Within detailed balance with unit sticking on r²SCAN+rVV10//rev-vdW-DF2, N2 adsorbed on Ru(10-15) (remark: the same calculation in rev-vdW-DF2 missed its lab check on binding energies) is found to have a log10 k_des(200 °C) in s⁻¹ of 4.3, a log10 k_des(300 °C) in s⁻¹ of 6.4 and a log10 k_des(400 °C) in s⁻¹ of 7.9.
Within detailed balance with unit sticking on RPBE//rev-vdW-DF2, SiO adsorbed on Rh(211) (remark: the same calculation in rev-vdW-DF2 missed its lab check on binding energies) is found to have a log10 k_des(200 °C) in s⁻¹ of -17.6, a log10 k_des(300 °C) in s⁻¹ of -11.6 and a log10 k_des(400 °C) in s⁻¹ of -7.5.
Within detailed balance with unit sticking on optB88-vdW//rev-vdW-DF2, the BF₃ adsorbate on W(110) (remark: the same calculation in rev-vdW-DF2 missed its lab check on binding energies) is found to have a log10 k_des(200 °C) in s⁻¹ of 9.9, a log10 k_des(300 °C) in s⁻¹ of 11.0 and a log10 k_des(400 °C) in s⁻¹ of 11.7.
Within detailed balance with unit sticking on optB88-vdW//rev-vdW-DF2, HCN adsorbed on Al/Ir-terminated IrAl(110) (remark: the same calculation in rev-vdW-DF2 missed its lab check on binding energies) is found to have a log10 k_des(200 °C) in s⁻¹ of 5.7, a log10 k_des(300 °C) in s⁻¹ of 7.7 and a log10 k_des(400 °C) in s⁻¹ of 9.0.
SiI₃OCH(CH₂N(CH₃)₂)(CH₃) adsorbed on the mixed Ni/Si-terminated NiSi(111) surface was studied in detailed balance with unit sticking on optB88-vdW//rev-vdW-DF2 (remark: the same calculation in rev-vdW-DF2 missed its lab check on binding energies), where its log10 k_des(200 °C) in s⁻¹ equals 0.5, its log10 k_des(300 °C) in s⁻¹ equals 3.8 and its log10 k_des(400 °C) in s⁻¹ equals 6.1.
Within detailed balance with unit sticking on r²SCAN+rVV10//rev-vdW-DF2, C₂H₄/RuAl(100) (Al-terminated) (remark: the same calculation in rev-vdW-DF2 missed its lab check on binding energies) is found to have a log10 k_des(200 °C) in s⁻¹ of 8.2, a log10 k_des(300 °C) in s⁻¹ of 9.6 and a log10 k_des(400 °C) in s⁻¹ of 10.6.
chd adsorbed on N/Ti-terminated TiN(100) (chd: 1,3-cyclohexadiene) was studied in detailed balance with unit sticking on rev-vdW-DF2 (remark: this method missed its lab check on binding energies), where its log10 k_des(200 °C) in s⁻¹ equals 8.9, its log10 k_des(300 °C) in s⁻¹ equals 10.3 and its log10 k_des(400 °C) in s⁻¹ equals 11.2.
Within detailed balance with unit sticking on r²SCAN+rVV10//rev-vdW-DF2, the CH₃C(CH₂)OH adsorbate on Ir(111) (remark: the same calculation in rev-vdW-DF2 missed its lab check on binding energies) is found to have a log10 k_des(200 °C) in s⁻¹ of -1.0, a log10 k_des(300 °C) in s⁻¹ of 2.4 and a log10 k_des(400 °C) in s⁻¹ of 4.8.
Within detailed balance with unit sticking on rev-vdW-DF2, cyclo-CH₂CH₂CH₂CHCH_ads at the Al/Ni-terminated NiAl(110) surface (remark: this method missed its lab check on binding energies) is found to have a log10 k_des(200 °C) in s⁻¹ of 11.1, a log10 k_des(300 °C) in s⁻¹ of 11.9 and a log10 k_des(400 °C) in s⁻¹ of 12.4.
CO2 adsorbed on Si-terminated IrSi(011) (axes b < a < c) was studied in detailed balance with unit sticking on r²SCAN+rVV10//rev-vdW-DF2 (remark: the same calculation in rev-vdW-DF2 missed its lab check on binding energies), where its log10 k_des(200 °C) in s⁻¹ equals 3.6, its log10 k_des(300 °C) in s⁻¹ equals 5.8 and its log10 k_des(400 °C) in s⁻¹ equals 7.3.
the CO₂ adsorbate on Mo(111) was studied in detailed balance with unit sticking on rev-vdW-DF2 (remark: this method missed its lab check on binding energies), where its log10 k_des(200 °C) in s⁻¹ equals -4.9, its log10 k_des(300 °C) in s⁻¹ equals -1.3 and its log10 k_des(400 °C) in s⁻¹ equals 1.3.
Al(CH3CH(CH3)O)(N(CH3)2)2 adsorbed on Al-terminated Al3Ti(110) was studied in detailed balance with unit sticking on optB88-vdW//rev-vdW-DF2 (remark: the same calculation in rev-vdW-DF2 missed its lab check on binding energies), where its log10 k_des(200 °C) in s⁻¹ equals -10.2, its log10 k_des(300 °C) in s⁻¹ equals -4.7 and its log10 k_des(400 °C) in s⁻¹ equals -0.8.
Within detailed balance with unit sticking on rev-vdW-DF2, the PF₃ adsorbate on Co(0001) (remark: this method missed its lab check on binding energies) is found to have a log10 k_des(200 °C) in s⁻¹ of 1.5, a log10 k_des(300 °C) in s⁻¹ of 4.0 and a log10 k_des(400 °C) in s⁻¹ of 5.8.
the CH₃ adsorbate on the Si termination of TiSi(210) (axis convention b < c < a) was studied in detailed balance with unit sticking on r²SCAN+rVV10//rev-vdW-DF2 (remark: the same calculation in rev-vdW-DF2 missed its lab check on binding energies), where its log10 k_des(200 °C) in s⁻¹ equals -2.5, its log10 k_des(300 °C) in s⁻¹ equals 0.9 and its log10 k_des(400 °C) in s⁻¹ equals 3.2.
the BH₂Cl adsorbate on Cu(111) was studied in detailed balance with unit sticking on rev-vdW-DF2 (remark: this method missed its lab check on binding energies), where its log10 k_des(200 °C) in s⁻¹ equals 6.3, its log10 k_des(300 °C) in s⁻¹ equals 8.1 and its log10 k_des(400 °C) in s⁻¹ equals 9.3.
SiClI₃ on the silicon-terminated (021) surface of C49-phase TiSi₂ (lattice parameters a < c < b) was studied in detailed balance with unit sticking on r²SCAN+rVV10//rev-vdW-DF2 (remark: the same calculation in rev-vdW-DF2 missed its lab check on binding energies; some starts fell apart, so it may be short-lived), where its log10 k_des(200 °C) in s⁻¹ equals 11.8, its log10 k_des(300 °C) in s⁻¹ equals 12.7 and its log10 k_des(400 °C) in s⁻¹ equals 13.3.
Within detailed balance with unit sticking on r²SCAN+rVV10//rev-vdW-DF2, CH₃OH adsorbed on the Si-terminated (101̄1) surface of hexagonal MoSi₂ (remark: the same calculation in rev-vdW-DF2 missed its lab check on binding energies) is found to have a log10 k_des(200 °C) in s⁻¹ of 9.3, a log10 k_des(300 °C) in s⁻¹ of 10.5 and a log10 k_des(400 °C) in s⁻¹ of 11.3.
CH₃NCH₂ on the mixed aluminum/cobalt-terminated CoAl (110) surface was studied in detailed balance with unit sticking on optB88-vdW//rev-vdW-DF2 (remark: the same calculation in rev-vdW-DF2 missed its lab check on binding energies), where its log10 k_des(200 °C) in s⁻¹ equals -1.7, its log10 k_des(300 °C) in s⁻¹ equals 1.8 and its log10 k_des(400 °C) in s⁻¹ equals 4.2.
Within detailed balance with unit sticking on rev-vdW-DF2, adsorbed AlClI₂ on the Al-terminated γ-TiAl(110) surface (remark: this method missed its lab check on binding energies) is found to have a log10 k_des(200 °C) in s⁻¹ of -5.5, a log10 k_des(300 °C) in s⁻¹ of -1.6 and a log10 k_des(400 °C) in s⁻¹ of 1.2.
F adatom on the Si-terminated (110) surface of Mo₅Si₃ was studied in detailed balance with unit sticking on optB88-vdW//rev-vdW-DF2 (remark: the same calculation in rev-vdW-DF2 missed its lab check on binding energies), where its log10 k_des(200 °C) in s⁻¹ equals -38.4, its log10 k_des(300 °C) in s⁻¹ equals -29.2 and its log10 k_des(400 °C) in s⁻¹ equals -22.7.
Within detailed balance with unit sticking on rev-vdW-DF2, cyclic surface species [CH₂CH₂CH₂CH₂CH₂CH₂] on the Si termination of Mo₃Si(110) (remark: this method missed its lab check on binding energies) is found to have a log10 k_des(200 °C) in s⁻¹ of 10.3, a log10 k_des(300 °C) in s⁻¹ of 11.1 and a log10 k_des(400 °C) in s⁻¹ of 11.7.
Within detailed balance with unit sticking on RPBE//rev-vdW-DF2, SiI₂/NbSi₂(101̄2) (Si-terminated) (remark: the same calculation in rev-vdW-DF2 missed its lab check on binding energies; the surface itself rearranges; some starts fell apart, so it may be short-lived) is found to have a log10 k_des(200 °C) in s⁻¹ of 2.6, a log10 k_des(300 °C) in s⁻¹ of 5.1 and a log10 k_des(400 °C) in s⁻¹ of 6.8.
AlH₃ adspecies on the Al termination of CuAl₂(001) (theta phase) was studied in detailed balance with unit sticking on RPBE//rev-vdW-DF2 (remark: the same calculation in rev-vdW-DF2 missed its lab check on binding energies), where its log10 k_des(200 °C) in s⁻¹ equals 0.9, its log10 k_des(300 °C) in s⁻¹ equals 3.7 and its log10 k_des(400 °C) in s⁻¹ equals 5.6.
Within detailed balance with unit sticking on rev-vdW-DF2, MoOCl₂ on β-Mo₂N(001) with both Mo and N atoms in the terminating layer (remark: this method missed its lab check on binding energies; some starts fell apart, so it may be short-lived) is found to have a log10 k_des(200 °C) in s⁻¹ of -33.4, a log10 k_des(300 °C) in s⁻¹ of -24.3 and a log10 k_des(400 °C) in s⁻¹ of -17.9.
SiCl₂F₂/NiSi₂(111) (Si-terminated) was studied in detailed balance with unit sticking on optB88-vdW//rev-vdW-DF2 (remark: the same calculation in rev-vdW-DF2 missed its lab check on binding energies), where its log10 k_des(200 °C) in s⁻¹ equals 12.2, its log10 k_des(300 °C) in s⁻¹ equals 12.8 and its log10 k_des(400 °C) in s⁻¹ equals 13.1.
Within detailed balance with unit sticking on optB88-vdW//rev-vdW-DF2, AlH₂I on the mixed aluminum/rhodium-terminated RhAl (110) surface (remark: the same calculation in rev-vdW-DF2 missed its lab check on binding energies; a bond is so stretched that an adsorbate may be little more than its pieces; some starts fell apart, so it may be short-lived) is found to have a log10 k_des(200 °C) in s⁻¹ of -15.3, a log10 k_des(300 °C) in s⁻¹ of -9.8 and a log10 k_des(400 °C) in s⁻¹ of -6.0.
Within detailed balance with unit sticking on rev-vdW-DF2, N₂/TaSi₂(101̄2) (Si-terminated) (remark: this method missed its lab check on binding energies) is found to have a log10 k_des(200 °C) in s⁻¹ of 11.8, a log10 k_des(300 °C) in s⁻¹ of 12.4 and a log10 k_des(400 °C) in s⁻¹ of 12.8.
Within detailed balance with unit sticking on rev-vdW-DF2, CH₃CH₂CH₃ on the mixed hafnium/nitrogen-terminated HfN (100) surface (remark: this method missed its lab check on binding energies; the program warned about an electronic state) is found to have a log10 k_des(200 °C) in s⁻¹ of 11.8, a log10 k_des(300 °C) in s⁻¹ of 12.4 and a log10 k_des(400 °C) in s⁻¹ of 12.8.